{"compound": "wurtzite GaN", "space_group": "P63mc", "system": "Pd on Ga's site, charge 0, spin 3/2, about C3v symmetry, nucleus: Ga with 4 N at 1.93 to 1.95 Å, 3.21 Å from the atom with the most spin, mean of 6 alike", "method": "DD-PBE0 on HSE06 geometries", "remark": "the isotropic part lacks core polarization", "⁶⁹Ga isotropic hyperfine coupling [MHz]": -7.48, "Ga-69 dipolar hyperfine constant A_dip (A∥ = A_iso + 2A_dip) [MHz]": -0.72}